Calculations on LaZn3Si (space group I4mm) (on the lattice of LaZn3Al) with GGA-PBEsol yield a basal-plane resistivity due to electron-phonon scattering at 300 K of 22.02 μΩ-cm, a ρph(300 K) along c of 27.41 μΩ-cm, an electron-phonon coupling strength λ of 0.401 and an average distance an electron travels between collisions at 300 K of 7.940 nm.
With r²SCAN, we obtain for Cl1 La2 N1 (space group R-3m, No. 166) (on the lattice of La2CCl) (remark: doubtful) a basal-plane resistivity due to electron-phonon scattering at 300 K of 56.41 μΩ-cm, a ρph(300 K) along c of 851.8 μΩ-cm, an electron-phonon coupling strength λ of 0.339 and an average distance an electron travels between collisions at 300 K of 5.805 nm.
Calculations on Al1 Ti1 Y1 (space group P4/nmm, No. 129) (on the lattice of YHfAl) with r²SCAN yield a basal-plane resistivity due to electron-phonon scattering at 300 K of 89.28 μΩ-cm, a ρph(300 K) along c of 122.7 μΩ-cm, an electron-phonon coupling strength λ of 0.446 and an average distance an electron travels between collisions at 300 K of 2.313 nm.
Calculations on LaAuZnGa2 (space group I-4m2) with r²SCAN yield a basal-plane resistivity due to electron-phonon scattering at 300 K of 18.82 μΩ-cm, a ρph(300 K) along c of 14.39 μΩ-cm, an electron-phonon coupling strength λ of 0.439 and an average distance an electron travels between collisions at 300 K of 8.632 nm.